Calculations on gaseous GaMe3(thf) (name: trimethyl(tetrahydrofuran)gallium) with B2GP-PLYP-D3(BJ)//ωB97X-D3(BJ) (remark: not checked against measurements; the ion is at best metastable; a dipole-bound anion wouldn't show in this basis) yield an adiabatic electron affinity (the anion is in loosely held pieces) of -0.61 eV.
Calculations on gaseous SbMe(OiPr) (name: isopropoxo(methyl)antimony) with ωB97M-V//ωB97X-D3(BJ) (remark: not checked against measurements) yield an adiabatic electron affinity of 1.03 eV.
With ωB97M-V//ωB97X-D3(BJ), we obtain for gaseous Sc(tBu)2 (name: bis(tert-butyl)scandium) (remark: not checked against measurements) an adiabatic electron affinity of 0.77 eV.
With B2GP-PLYP-D3(BJ)//ωB97X-D3(BJ), we obtain for gaseous Ir(NH2)2 (name: diamidoiridium) (remark: not checked against measurements; spin-contaminated; this method's vertical and adiabatic electronic energies are in an impossible order, so at least one is poor) an adiabatic electron affinity of 1.13 eV.
Calculations on gaseous Cr(CO)5(CNMe) (name: pentacarbonyl(methyl isocyanide)chromium) with PBE0-D3(BJ)//ωB97X-D3(BJ) (remark: not checked against measurements) yield an adiabatic electron affinity (the anion is in loosely held pieces) of 0.55 eV and an anion vertical detachment energy (the anion is in loosely held pieces) of 2.88 eV.
Calculations on gaseous Hf(NHtBu)(OMe)2 (name: (tert-butylamido)dimethoxohafnium) with ωB97M-V//ωB97X-D3(BJ) (remark: not checked against measurements) yield an adiabatic electron affinity of 0.28 eV.
With ωB97M-V//ωB97X-D3(BJ), we obtain for gaseous Ga(NHtBu)2 (name: bis(tert-butylamido)gallium) (remark: not checked against measurements) an adiabatic electron affinity of 1.63 eV.
Calculations on gaseous Ge(iPr-amd) (name: (N,N'-diisopropylacetamidinato)germanium) with ωB97M-V//ωB97X-D3(BJ) (remark: not checked against measurements) yield an adiabatic electron affinity (the anion is rearranged) of 0.14 eV.
With ωB97M-V//ωB97X-D3(BJ), we obtain for gaseous Sn(Me-amd)2 (name: bis(N,N'-dimethylacetamidinato)tin) (remark: not checked against measurements; the ion is at best metastable; a dipole-bound anion wouldn't show in this basis) an adiabatic electron affinity (the anion is rearranged) of -0.05 eV.
With ωB97M-V//ωB97X-D3(BJ), we obtain for gaseous Mn(CO)2(N2) (name: dicarbonyl(dinitrogen)manganese) (remark: not checked against measurements; a ground state's spin is unsure; spin-contaminated) an adiabatic electron affinity of 0.89 eV.
With ωB97M-V//ωB97X-D3(BJ), we obtain for gaseous VEt3 (name: triethylvanadium) (remark: not checked against measurements) an adiabatic electron affinity (the anion is rearranged) of 0.86 eV.
With r²SCAN-D4//ωB97X-D3(BJ), we obtain for gaseous Mo(MeCp)(CO)2 (name: dicarbonyl(methylcyclopentadienyl)molybdenum) an adiabatic electron affinity of 1.62 eV.
Calculations on gaseous Mo(MeCp)2 (name: bis(methylcyclopentadienyl)molybdenum) with r²SCAN-D4//ωB97X-D3(BJ) yield an adiabatic electron affinity of 0.44 eV.
Calculations on gaseous Pt(dmap) (name: (1-dimethylamino-2-propoxo)platinum) with ωB97M-V//ωB97X-D3(BJ) (remark: not checked against measurements) yield an adiabatic electron affinity (the anion is rearranged) of 1.18 eV.
Calculations on gaseous Co(vtms) (name: (vinyltrimethylsilane)cobalt) with ωB97M-V//ωB97X-D3(BJ) (remark: not checked against measurements; a ground state's spin is unsure; spin-contaminated) yield an adiabatic electron affinity of 0.54 eV.
With CCSD(T)//ωB97X-D3(BJ), we obtain for gaseous MoCl3(NCMe) (name: (acetonitrile)trichloromolybdenum) (remark: not checked against measurements; the ion may have a lower form) an adiabatic electron affinity (the anion is rearranged) of 2.61 eV.